Calculated properties

Q: What does optB88-vdW+U give for T′-phase La₂CuO₄ (+1.6% biaxial strain parallel to (100), zero out-of-plane strain)?
A: The density of states within about 0.2 eV of the Fermi energy is 0.211 states/eV per atom.

Q: What does r2SCAN meta-GGA give for trigonal CoCu₅Al₄ (P3m1)?
A: The density of states within about 0.2 eV of the Fermi energy is 0.376 states/eV per atom, the spin polarization near EF is -23.98 % and the largest atomic spin magnetic moment is 2.040 μB.

Task: estimate the GGA-PBEsol result for orthorhombic Co₂IrNi₂Al₅ (Amm2).
Answer: density of states within about 0.2 eV of the Fermi energy 0.522 states/eV per atom

Q: What does HSE06 hybrid DFT give for trigonal In₂CoAu₃Sn₃ (P3m1) (remark: not the ground state)?
A: The density of states within about 0.2 eV of the Fermi energy is 0.283 states/eV per atom, the spin polarization near EF is -8.13 % and the largest atomic spin magnetic moment is 2.568 μB.

Q: What does HSE12s give for tetragonal TiTa₄Co₅ (P4/mmm)?
A: The density of states within about 0.2 eV of the Fermi energy is 0.518 states/eV per atom.

Q: What does DFT-LDA give for cubic Sc₄GeTe₃ (Pm3̄m) (remark: doubtful)?
A: The density of states within about 0.2 eV of the Fermi energy is 0.428 states/eV per atom.

Task: estimate the DFT-LDA result for cubic BaFeO3 (Pm-3m) (+2.4% uniaxial strain along [111]).
Answer: density of states within about 0.2 eV of the Fermi energy 0.255 states/eV per atom, spin polarization near EF -23.53 % and largest atomic spin magnetic moment 2.765 μB

Q: What does r2SCAN meta-GGA give for AuAg2Te2 (C2/m) (+1.2% biaxial strain in the (010) plane)?
A: The density of states within about 0.2 eV of the Fermi energy is 0.233 states/eV per atom.

Q: What does HSE06 hybrid DFT give for hexagonal Ni₃Sb (P6₃/mmc) (at p = 15 GPa)?
A: The density of states within about 0.2 eV of the Fermi energy is 0.467 states/eV per atom.

Q: What does DFT-LDA give for Y8Pd (P-62m) (-0.8% biaxial strain in the (0001) plane)?
A: The density of states within about 0.2 eV of the Fermi energy is 1.316 states/eV per atom.

Task: estimate the TPSS result for orthorhombic KCaNb₂O₆ (Cmmm).
Answer: density of states within about 0.2 eV of the Fermi energy 0.177 states/eV per atom

Task: estimate the GGA-PBEsol result for rhombohedral V₂WMn₂ (R3̄m).
Answer: density of states within about 0.2 eV of the Fermi energy 0.969 states/eV per atom, Voigt–Reuss–Hill shear modulus 115.1 GPa, aggregate Young's modulus Y (VRH) 301.5 GPa, C11 409.6 GPa, C12 177.1 GPa and C13 200.1 GPa

Q: What does BLYP give for tetragonal WCo₂Ni (P4/mmm) (remark: doubtful: the average over energy may be far from the value at the Fermi level itself, and can even change the other way)?
A: The density of states within about 0.2 eV of the Fermi energy is 0.527 states/eV per atom.

Q: What does r2SCAN-L give for Pd5AuC2 (C2)?
A: The density of states within about 0.2 eV of the Fermi energy is 0.327 states/eV per atom.

Task: estimate the GGA-PBEsol result for orthorhombic AgCu₂ (Cmcm).
Answer: density of states within about 0.2 eV of the Fermi energy 0.307 states/eV per atom

Q: What does r2SCAN meta-GGA give for Cs2IrCl2Br4 (I4/mmm)?
A: The density of states within about 0.2 eV of the Fermi energy is 0.703 states/eV per atom, the spin polarization near EF is -94.73 % and the largest atomic spin magnetic moment is 0.607 μB.

Task: estimate the r2SCAN meta-GGA result for orthorhombic Hg₅Se₄Te (Immm) (with the lattice vectors of Sn₅Se₄Te) (remark: doubtful).
Answer: density of states within about 0.2 eV of the Fermi energy 0.564 states/eV per atom

Task: estimate the HSE06 hybrid DFT result for hexagonal Zr₆GaP₂ (P6̄2m) (+3% biaxial strain parallel to (0001), zero out-of-plane strain).
Answer: density of states within about 0.2 eV of the Fermi energy 0.234 states/eV per atom, E_strained − E_unstrained 34.29 meV/atom and direction-averaged in-plane stress σip (positive for tension) 8.940 GPa

Task: estimate the r2SCAN+D3(BJ) result for rhombohedral Sr₄Se₃ (R3̄m).
Answer: density of states within about 0.2 eV of the Fermi energy 0.196 states/eV per atom

Q: What does LAK give for tetragonal ScPt₅As (P4/mmm) (with the lattice vectors of YPt₅As)?
A: The density of states within about 0.2 eV of the Fermi energy is 0.244 states/eV per atom.

Task: estimate the optB88-vdW result for monoclinic Cu₂In₃Sn₂ (C2/m).
Answer: density of states within about 0.2 eV of the Fermi energy 0.422 states/eV per atom

Task: estimate the r2SCAN meta-GGA result for hexagonal Pd₆In₂BiSb (P6̄m2) (with the lattice vectors of Ni₆In₂BiSb).
Answer: density of states within about 0.2 eV of the Fermi energy 0.352 states/eV per atom

Task: estimate the DFT-LDA result for hexagonal YSnGe (P6₃/mmc) (remark: doubtful).
Answer: density of states within about 0.2 eV of the Fermi energy 0.509 states/eV per atom

Task: estimate the WC result for InYTe2 (Cccm).
Answer: density of states within about 0.2 eV of the Fermi energy 0.443 states/eV per atom

Q: What does DFT-LDA give for tetragonal SrPtGa₂Si (I4mm) (at p = 5 GPa)?
A: The density of states within about 0.2 eV of the Fermi energy is 0.384 states/eV per atom.

Q: What does N12 give for HfTaSeTe3 (Pm) (+2% biaxial strain in the (001) plane, other dimensions held)?
A: The density of states within about 0.2 eV of the Fermi energy is 0.499 states/eV per atom.

Task: estimate the r2SCAN meta-GGA result for ScSi2 (Cmcm) (+1.5% shear strain between [010] and [100]).
Answer: density of states within about 0.2 eV of the Fermi energy 0.357 states/eV per atom, E_strained − E_unstrained 0.991 meV/atom and τ_shear 1.246 GPa

Task: estimate the PBEsol+SOC result for tetragonal AlMnNi₂C (P4/mmm).
Answer: density of states within about 0.2 eV of the Fermi energy 0.380 states/eV per atom, largest atomic spin magnetic moment 0.378 μB and largest magnitude of the atomic orbital moment μL 0.004 μB

Task: estimate the r2SCAN meta-GGA result for rhombohedral Cu₄In₂Sn (R3̄m) (at p = 6 GPa).
Answer: density of states within about 0.2 eV of the Fermi energy 0.318 states/eV per atom

Task: estimate the HSE06 hybrid DFT result for rhombohedral Hf₂Mo₂C₃ (R3̄m).
Answer: density of states within about 0.2 eV of the Fermi energy 0.432 states/eV per atom

Task: estimate the MS-PBEl result for orthorhombic SrZnSn₂ (Cmcm) (with the lattice vectors of SrAuSn₂).
Answer: density of states within about 0.2 eV of the Fermi energy 0.357 states/eV per atom

Task: estimate the TASK result for trigonal Fe₂Pb (P3̄m1).
Answer: density of states within about 0.2 eV of the Fermi energy 0.804 states/eV per atom, spin polarization near EF -67.05 % and largest atomic spin magnetic moment 3.027 μB